- triclinic C<sub>42</sub>H<sub>24</sub>N<sub>16</sub>S<sub>2</sub> in P-1, #2: rVV10 average volume per atom 11 A^3/atom
- orthorhombic K<sub>2</sub>PdSe<sub>2</sub> in Cmc2<sub>1</sub>, #36: revTPSS CBM effective mass 0.64 m_0